DFT results

formula; symmetry; theory; remark; result
MgCd2Te3; P3m1; DFT (r2SCAN); doubtful: it includes the strain energy of another functional's geometry; heat of formation -0.73 eV/atom
K2NiF4-type Cs2CdCl4; I4/mmm; DFT-PBEsol; -; electron effective mass m* 0.49 m₀
BeZnS2; P63mc; PET-OMat-S (machine-learned potential); -; bulk modulus K 78 GPa
KAg3Br4; Pm-3m; DFT-PBE; -; "v_t (polycrystal) 1.325 km/s; θ_D from elastic constants 147.1 K"